Simulation summary

When beta-erbium dihydride is calculated with DFT-r2SCAN, the interband ε2 (3 eV) is 7.2 and the interband ε2 (5 eV) is 4.5. When ScMn3Ge2 [P63/mmc, no. 194] is calculated with DFT-r2SCAN, the interband ε2 (3 eV) is 11 and the interband ε2 (5 eV) is 11. We ran DFT-r2SCAN on MgRhSb [Pnma, no. 62] and found that its interband ε2 (0.5 eV) is 30, its interband ε2 (0.75 eV) is 29, its interband ε2 (1 eV) is 31, its interband ε2 (1.25 eV) is 23, its interband ε2 (1.5 eV) is 20 and its interband ε2 (2 eV) is 11. We ran r2SCAN+rVV10 on bismuth phosphide [C2/m, no. 12] and found that its interband ε2 (3 eV) is 11 and its interband ε2 (5 eV) is 8.5. When CaScIn [Pnma, no. 62] is calculated with DFT-r2SCAN, the interband ε2 (3 eV) is 7.3 and the interband ε2 (5 eV) is 5.7. When Pd3Pt2Au3 [Immm, no. 71] is calculated with DFT-r2SCAN, the interband ε2 (3 eV) is 10 and the interband ε2 (5 eV) is 5.0. When Hf4GaSi [P4/mcc] is calculated with DFT-r2SCAN, the interband ε2 (0.5 eV) is 54, the interband ε2 (0.75 eV) is 29, the interband ε2 (1 eV) is 24, the interband ε2 (1.25 eV) is 24, the interband ε2 (1.5 eV) is 19 and the interband ε2 (2 eV) is 14. When Y3Au2Ge4 [C2/m, no. 12] is calculated with DFT-r2SCAN, the interband ε2 (0.5 eV) is 44, the interband ε2 (0.75 eV) is 33, the interband ε2 (1 eV) is 29, the interband ε2 (1.25 eV) is 21, the interband ε2 (1.5 eV) is 21 and the interband ε2 (2 eV) is 19. When LaMg3Pd [P21/m] is calculated with DFT-r2SCAN, the interband ε2 (3 eV) is 7.8 and the interband ε2 (5 eV) is 4.0. When Pt5Ge2 [C2/c] is calculated with DFT-r2SCAN, the interband ε2 (3 eV) is 15 and the interband ε2 (5 eV) is 8.9. We ran DFT-r2SCAN on PdAu5Ga4 [C2/m, no. 12] and found that its interband ε2 (3 eV) is 10 and its interband ε2 (5 eV) is 5.3. We ran r2SCAN+rVV10 on Ba2YSe3 [P-3m1, no. 164] and found that its interband ε2 (3 eV) is 0.61 and its interband ε2 (5 eV) is 5.8. When Hf2TiRu [P4/mmm] is calculated with DFT-r2SCAN, the interband ε2 (0.5 eV) is 34, the interband ε2 (0.75 eV) is 29, the interband ε2 (1 eV) is 42, the interband ε2 (1.25 eV) is 31, the interband ε2 (1.5 eV) is 21 and the interband ε2 (2 eV) is 20. When ordered Hf1.5Zr0.5Zn [P4/mmm, no. 123] is calculated with DFT-r2SCAN, the interband ε2 (0.5 eV) is 49, the interband ε2 (0.75 eV) is 38, the interband ε2 (1 eV) is 31, the interband ε2 (1.25 eV) is 29, the interband ε2 (1.5 eV) is 30 and the interband ε2 (2 eV) is 21. When La3Pd3Au2 [P-62m, no. 189] is calculated with DFT-r2SCAN, the interband ε2 (0.5 eV) is 50, the interband ε2 (0.75 eV) is 60, the interband ε2 (1 eV) is 41, the interband ε2 (1.25 eV) is 22, the interband ε2 (1.5 eV) is 14 and the interband ε2 (2 eV) is 10. We ran DFT-r2SCAN on V2Fe3Si [P63/mmc, no. 194] and found that its interband ε2 (3 eV) is 22 and its interband ε2 (5 eV) is 7.3. When TiV3Ru4 [Pmmm, no. 47] is calculated with DFT-r2SCAN, the interband ε2 (0.5 eV) is 68, the interband ε2 (0.75 eV) is 39, the interband ε2 (1 eV) is 31, the interband ε2 (1.25 eV) is 26, the interband ε2 (1.5 eV) is 29 and the interband ε2 (2 eV) is 35. When Ca2YMgTe4 [P2/m] is calculated with r2SCAN+rVV10, the interband ε2 (3 eV) is 1.3 and the interband ε2 (5 eV) is 11. We ran r2SCAN+rVV10 on La4SbTe2S [P2/m] and found that its interband ε2 (3 eV) is 6.6 and its interband ε2 (5 eV) is 8.0. We ran DFT-r2SCAN on Ba2Pt6GaB [R-3m] and found that its interband ε2 (0.5 eV) is 26, its interband ε2 (0.75 eV) is 26, its interband ε2 (1 eV) is 23, its interband ε2 (1.25 eV) is 26, its interband ε2 (1.5 eV) is 28 and its interband ε2 (2 eV) is 18. When Y2Ag2In [P4/mbm, no. 127] is calculated with DFT-r2SCAN, the interband ε2 (3 eV) is 11 and the interband ε2 (5 eV) is 5.0. When BaAu2SnSb [I-4m2] is calculated with r2SCAN+rVV10, the interband ε2 (0.5 eV) is 104, the interband ε2 (0.75 eV) is 57, the interband ε2 (1 eV) is 36, the interband ε2 (1.25 eV) is 20, the interband ε2 (1.5 eV) is 15 and the interband ε2 (2 eV) is 9.2. When Ca2Ge2Bi [Cmmm, no. 65] is calculated with r2SCAN+rVV10, the interband ε2 (0.5 eV) is 30, the interband ε2 (0.75 eV) is 19, the interband ε2 (1 eV) is 15, the interband ε2 (1.25 eV) is 13, the interband ε2 (1.5 eV) is 12 and the interband ε2 (2 eV) is 12. When ScNi [Pnma, no. 62] is calculated with DFT-r2SCAN, the interband ε2 (0.5 eV) is 57, the interband ε2 (0.75 eV) is 51, the interband ε2 (1 eV) is 38, the interband ε2 (1.25 eV) is 30, the interband ε2 (1.5 eV) is 22 and the interband ε2 (2 eV) is 19. We ran DFT-r2SCAN on MgRhPtAl [F-43m] and found that its interband ε2 (3 eV) is 10 and its interband ε2 (5 eV) is 5.8. We ran DFT-r2SCAN on Cu2MgSbS4 [I-42m, no. 121] and found that its interband ε2 (3 eV) is 6.8 and its interband ε2 (5 eV) is 5.1. We ran r2SCAN+rVV10 on ZrTaTe4 [C2/m, no. 12] and found that its interband ε2 (0.5 eV) is 21, its interband ε2 (0.75 eV) is 19, its interband ε2 (1 eV) is 16, its interband ε2 (1.25 eV) is 14, its interband ε2 (1.5 eV) is 8.5 and its interband ε2 (2 eV) is 6.2. When Ca2In7Sn2 [C2/m, no. 12] is calculated with DFT-r2SCAN, the interband ε2 (0.5 eV) is 166, the interband ε2 (0.75 eV) is 105, the interband ε2 (1 eV) is 70, the interband ε2 (1.25 eV) is 48, the interband ε2 (1.5 eV) is 34 and the interband ε2 (2 eV) is 20. When YPdPt4 [F-43m, no. 216] is calculated with DFT-r2SCAN, the interband ε2 (0.5 eV) is 93, the interband ε2 (0.75 eV) is 56, the interband ε2 (1 eV) is 52, the interband ε2 (1.25 eV) is 38, the interband ε2 (1.5 eV) is 30 and the interband ε2 (2 eV) is 30. When RhPd6Ag [P4/mmm, no. 123] is calculated with DFT-r2SCAN, the interband ε2 (3 eV) is 9.9 and the interband ε2 (5 eV) is 4.9. When BiInO2 [P63/mmc, no. 194] is calculated with DFT-r2SCAN, the interband ε2 (3 eV) is 3.4 and the interband ε2 (5 eV) is 3.6. We ran DFT-r2SCAN on Au4ZnGa [Cmc21, no. 36] and found that its interband ε2 (0.5 eV) is 97, its interband ε2 (0.75 eV) is 73, its interband ε2 (1 eV) is 64, its interband ε2 (1.25 eV) is 49, its interband ε2 (1.5 eV) is 36 and its interband ε2 (2 eV) is 19.